When the reaction Si(CH3)(OC(CF3)(CHC(CF3)(O)))* → hfac* + SiCH3* on Ru(0001) (hfac: hexafluoroacetylacetonate) is calculated with rev-vdW-DF2 (remark: not checked against measurements), the ΔE of reaction with adsorbates at infinite separation is -0.04 eV.